Relaxed structures from a DFT study of an ordered alloy with Au on 1 of 16 Cu sites in Cu (Fm-3m); neutral Cu15Au cell of symmetry Im-3m, in tension along [110]

They can include metastable forms, forms that only their symmetry keeps from distorting, and reference structures, such as a clean host or a free molecule. Many lattices were held, and may come from another functional.

The crystal with its guest (Cu15Au), relaxed in r2SCAN with the lattice free:
{"group": "Im-3m", "cell": {"a": 7.234}, "sites": [["Au", "2a", 0, 0, 0], ["Cu", "6b", 0, 0, 0.5], ["Cu", "24h", 0, 0.2549, 0.2549]]}

The crystal with its guest (Cu15Au), relaxed in r2SCAN with its tensile strain held at 1% and its other strains free:
{"group": "Fmmm", "cell": {"a": 7.177, "b": 10.243, "c": 10.333}, "sites": [["Au", "4a", 0, 0, 0], ["Cu", "4b", 0, 0, 0.5], ["Cu", "8c", 0, 0.25, 0.25], ["Cu", "8h", 0, 0.2452, 0.5], ["Cu", "8i", 0, 0, 0.2544], ["Cu", "32p", 0.2449, 0.1274, 0.3723]]}

The crystal with its guest (Cu15Au), relaxed in r2SCAN with its tensile strain held at 2.5% and its other strains free:
{"group": "Fmmm", "cell": {"a": 7.086, "b": 10.266, "c": 10.487}, "sites": [["Au", "4a", 0, 0, 0], ["Cu", "4b", 0, 0, 0.5], ["Cu", "8c", 0, 0.25, 0.25], ["Cu", "8h", 0, 0.2455, 0.5], ["Cu", "8i", 0, 0, 0.2536], ["Cu", "32p", 0.2447, 0.1275, 0.372]]}

The crystal with its guest (Cu15Au), relaxed in r2SCAN with its tensile strain held at 5% and its other strains free:
{"group": "Fmmm", "cell": {"a": 6.92, "b": 10.308, "c": 10.743}, "sites": [["Au", "4a", 0, 0, 0], ["Cu", "4b", 0, 0, 0.5], ["Cu", "8c", 0, 0.25, 0.25], ["Cu", "8h", 0, 0.246, 0.5], ["Cu", "8i", 0, 0, 0.2521], ["Cu", "32p", 0.2441, 0.1275, 0.3715]]}

The crystal with its guest (Cu15Au), relaxed in r2SCAN with its tensile strain held at 10% and its other strains free:
{"group": "Fmmm", "cell": {"a": 6.516, "b": 10.471, "c": 11.254}, "sites": [["Au", "4a", 0, 0, 0], ["Cu", "4b", 0, 0, 0.5], ["Cu", "8c", 0, 0.25, 0.25], ["Cu", "8h", 0, 0.2479, 0.5], ["Cu", "8i", 0, 0, 0.2484], ["Cu", "32p", 0.2416, 0.1275, 0.3708]]}

The crystal with its guest (Cu15Au), relaxed in r2SCAN with its tensile strain held at 6.25% and its other strains free:
{"group": "Fmmm", "cell": {"a": 6.829, "b": 10.338, "c": 10.87}, "sites": [["Au", "4a", 0, 0, 0], ["Cu", "4b", 0, 0, 0.5], ["Cu", "8c", 0, 0.25, 0.25], ["Cu", "8h", 0, 0.2463, 0.5], ["Cu", "8i", 0, 0, 0.2512], ["Cu", "32p", 0.2436, 0.1274, 0.3712]]}

The crystal with its guest (Cu15Au), relaxed in r2SCAN with its tensile strain held at 8.75% and its other strains free:
{"group": "Fmmm", "cell": {"a": 6.633, "b": 10.414, "c": 11.126}, "sites": [["Au", "4a", 0, 0, 0], ["Cu", "4b", 0, 0, 0.5], ["Cu", "8c", 0, 0.25, 0.25], ["Cu", "8h", 0, 0.2472, 0.5], ["Cu", "8i", 0, 0, 0.2493], ["Cu", "32p", 0.2424, 0.1274, 0.3709]]}

The crystal with its guest (Cu15Au), relaxed in r2SCAN with its tensile strain held at 7.5% and its other strains free:
{"group": "Fmmm", "cell": {"a": 6.733, "b": 10.372, "c": 10.998}, "sites": [["Au", "4a", 0, 0, 0], ["Cu", "4b", 0, 0, 0.5], ["Cu", "8c", 0, 0.25, 0.25], ["Cu", "8h", 0, 0.2468, 0.5], ["Cu", "8i", 0, 0, 0.2502], ["Cu", "32p", 0.2431, 0.1274, 0.371]]}

The crystal with its guest (Cu15Au), relaxed in PBEsol with the lattice free:
{"group": "Im-3m", "cell": {"a": 7.21}, "sites": [["Au", "2a", 0, 0, 0], ["Cu", "6b", 0, 0, 0.5], ["Cu", "24h", 0, 0.2546, 0.2546]]}

The crystal with its guest (Cu15Au), relaxed in PBEsol with its tensile strain held at 1% and its other strains free:
{"group": "Fmmm", "cell": {"a": 7.152, "b": 10.207, "c": 10.299}, "sites": [["Au", "4a", 0, 0, 0], ["Cu", "4b", 0, 0, 0.5], ["Cu", "8c", 0, 0.25, 0.25], ["Cu", "8h", 0, 0.2455, 0.5], ["Cu", "8i", 0, 0, 0.2541], ["Cu", "32p", 0.2452, 0.1273, 0.3724]]}

The crystal with its guest (Cu15Au), relaxed in PBEsol with its tensile strain held at 2.5% and its other strains free:
{"group": "Fmmm", "cell": {"a": 7.06, "b": 10.227, "c": 10.452}, "sites": [["Au", "4a", 0, 0, 0], ["Cu", "4b", 0, 0, 0.5], ["Cu", "8c", 0, 0.25, 0.25], ["Cu", "8h", 0, 0.2458, 0.5], ["Cu", "8i", 0, 0, 0.2533], ["Cu", "32p", 0.245, 0.1273, 0.3722]]}

The crystal with its guest (Cu15Au), relaxed in PBEsol with its tensile strain held at 5% and its other strains free:
{"group": "Fmmm", "cell": {"a": 6.899, "b": 10.266, "c": 10.706}, "sites": [["Au", "4a", 0, 0, 0], ["Cu", "4b", 0, 0, 0.5], ["Cu", "8c", 0, 0.25, 0.25], ["Cu", "8h", 0, 0.2463, 0.5], ["Cu", "8i", 0, 0, 0.2517], ["Cu", "32p", 0.2443, 0.1273, 0.3717]]}

The crystal with its guest (Cu15Au), relaxed in PBEsol with its tensile strain held at 6.25% and its other strains free:
{"group": "Fmmm", "cell": {"a": 6.811, "b": 10.294, "c": 10.834}, "sites": [["Au", "4a", 0, 0, 0], ["Cu", "4b", 0, 0, 0.5], ["Cu", "8c", 0, 0.25, 0.25], ["Cu", "8h", 0, 0.2466, 0.5], ["Cu", "8i", 0, 0, 0.2508], ["Cu", "32p", 0.2439, 0.1273, 0.3714]]}

The crystal with its guest (Cu15Au), relaxed in PBEsol with its tensile strain held at 10% and its other strains free:
{"group": "Fmmm", "cell": {"a": 6.505, "b": 10.416, "c": 11.216}, "sites": [["Au", "4a", 0, 0, 0], ["Cu", "4b", 0, 0, 0.5], ["Cu", "8c", 0, 0.25, 0.25], ["Cu", "8h", 0, 0.2482, 0.5], ["Cu", "8i", 0, 0, 0.248], ["Cu", "32p", 0.2419, 0.1274, 0.371]]}

The crystal with its guest (Cu15Au), relaxed in PBEsol with its tensile strain held at 8.75% and its other strains free:
{"group": "Fmmm", "cell": {"a": 6.62, "b": 10.361, "c": 11.089}, "sites": [["Au", "4a", 0, 0, 0], ["Cu", "4b", 0, 0, 0.5], ["Cu", "8c", 0, 0.25, 0.25], ["Cu", "8h", 0, 0.2475, 0.5], ["Cu", "8i", 0, 0, 0.2489], ["Cu", "32p", 0.2427, 0.1273, 0.3711]]}

The crystal with its guest (Cu15Au), relaxed in PBEsol with its tensile strain held at 7.5% and its other strains free:
{"group": "Fmmm", "cell": {"a": 6.717, "b": 10.326, "c": 10.961}, "sites": [["Au", "4a", 0, 0, 0], ["Cu", "4b", 0, 0, 0.5], ["Cu", "8c", 0, 0.25, 0.25], ["Cu", "8h", 0, 0.2471, 0.5], ["Cu", "8i", 0, 0, 0.2498], ["Cu", "32p", 0.2433, 0.1273, 0.3713]]}

The crystal with its guest (Cu15Au), relaxed in RPBE with the lattice free:
{"group": "Im-3m", "cell": {"a": 7.429}, "sites": [["Au", "2a", 0, 0, 0], ["Cu", "6b", 0, 0, 0.5], ["Cu", "24h", 0, 0.2545, 0.2545]]}

The crystal with its guest (Cu15Au), relaxed in RPBE with its tensile strain held at 1% and its other strains free:
{"group": "Fmmm", "cell": {"a": 7.371, "b": 10.517, "c": 10.611}, "sites": [["Au", "4a", 0, 0, 0], ["Cu", "4b", 0, 0, 0.5], ["Cu", "8c", 0, 0.25, 0.25], ["Cu", "8h", 0, 0.2456, 0.5], ["Cu", "8i", 0, 0, 0.254], ["Cu", "32p", 0.2454, 0.1272, 0.3725]]}

The crystal with its guest (Cu15Au), relaxed in RPBE with its tensile strain held at 2.5% and its other strains free:
{"group": "Fmmm", "cell": {"a": 7.284, "b": 10.533, "c": 10.769}, "sites": [["Au", "4a", 0, 0, 0], ["Cu", "4b", 0, 0, 0.5], ["Cu", "8c", 0, 0.25, 0.25], ["Cu", "8h", 0, 0.2459, 0.5], ["Cu", "8i", 0, 0, 0.2532], ["Cu", "32p", 0.2452, 0.1272, 0.3722]]}

The crystal with its guest (Cu15Au), relaxed in RPBE with its tensile strain held at 5% and its other strains free:
{"group": "Fmmm", "cell": {"a": 7.118, "b": 10.574, "c": 11.032}, "sites": [["Au", "4a", 0, 0, 0], ["Cu", "4b", 0, 0, 0.5], ["Cu", "8c", 0, 0.25, 0.25], ["Cu", "8h", 0, 0.2464, 0.5], ["Cu", "8i", 0, 0, 0.2517], ["Cu", "32p", 0.2446, 0.1272, 0.3717]]}

The crystal with its guest (Cu15Au), relaxed in RPBE with its tensile strain held at 10% and its other strains free:
{"group": "Fmmm", "cell": {"a": 6.731, "b": 10.709, "c": 11.557}, "sites": [["Au", "4b", 0, 0, 0.5], ["Cu", "4a", 0, 0, 0], ["Cu", "8c", 0, 0.25, 0.25], ["Cu", "8h", 0, 0.2479, 0], ["Cu", "8i", 0, 0, 0.2516], ["Cu", "32p", 0.2424, 0.1272, 0.1289]]}

The crystal with its guest (Cu15Au), relaxed in RPBE with its tensile strain held at 6.25% and its other strains free:
{"group": "Fmmm", "cell": {"a": 7.031, "b": 10.598, "c": 11.163}, "sites": [["Au", "4a", 0, 0, 0], ["Cu", "4b", 0, 0, 0.5], ["Cu", "8c", 0, 0.25, 0.25], ["Cu", "8h", 0, 0.2467, 0.5], ["Cu", "8i", 0, 0, 0.2509], ["Cu", "32p", 0.2442, 0.1272, 0.3715]]}

The crystal with its guest (Cu15Au), relaxed in RPBE with its tensile strain held at 8.75% and its other strains free:
{"group": "Fmmm", "cell": {"a": 6.839, "b": 10.662, "c": 11.426}, "sites": [["Au", "4a", 0, 0, 0], ["Cu", "4b", 0, 0, 0.5], ["Cu", "8c", 0, 0.25, 0.25], ["Cu", "8h", 0, 0.2474, 0.5], ["Cu", "8i", 0, 0, 0.2493], ["Cu", "32p", 0.2432, 0.1272, 0.3712]]}

The crystal with its guest (Cu15Au), relaxed in RPBE with its tensile strain held at 7.5% and its other strains free:
{"group": "Fmmm", "cell": {"a": 6.938, "b": 10.629, "c": 11.294}, "sites": [["Au", "4a", 0, 0, 0], ["Cu", "4b", 0, 0, 0.5], ["Cu", "8c", 0, 0.25, 0.25], ["Cu", "8h", 0, 0.2471, 0.5], ["Cu", "8i", 0, 0, 0.2499], ["Cu", "32p", 0.2435, 0.1272, 0.3714]]}
